Simulation summary

According to r2SCAN+rVV10, Ag2 Ba1 C2 O6 (P$\bar{3}$) has a mean electron mass of 0.67 m_e.